amorphous In-Ga-Zn oxide (In:Ga:Zn = 3:1:2), 14 O atoms (those within 4 Å of the defect) at an O vacancy (charge +2; the missing O was bonded to 1 In, 2 Ga and 1 Zn; nearest metals Zn at 2.0 Å, In at 2.1 Å, Ga at 2.2 Å, Ga at 2.3 Å and In at 3.7 Å)
functional: r²SCAN
remark: not checked against measurements; a learned potential made the glass; includes a lasting rearrangement of the glass; without the cell's charged background, about 0.2 eV higher per unit of positive charge
initial-state contribution to the mean oxygen 1s binding-energy shift from the same atoms in the absence of the defect: 0.24 eV